First-principles data

[r²SCAN] In2Zr (Pnma): R(450 nm) = 51 %, R(550 nm) = 50 %, R(633 nm) = 51 %, R(650 nm) = 51 %
[r²SCAN] Cu4Sr2GeSb3 (P-4m2): R(450 nm) = 41 %, R(550 nm) = 36 %, R(633 nm) = 37 %, R(650 nm) = 39 %
[r2SCAN+rVV10] YLa2Sb3 (P-3m1): R(450 nm) = 38 %, R(550 nm) = 38 %, R(633 nm) = 37 %, R(650 nm) = 37 %
[r²SCAN] VTaGe4 (C2/m): R(450 nm) = 54 %, R(550 nm) = 54 %, R(633 nm) = 52 %, R(650 nm) = 53 %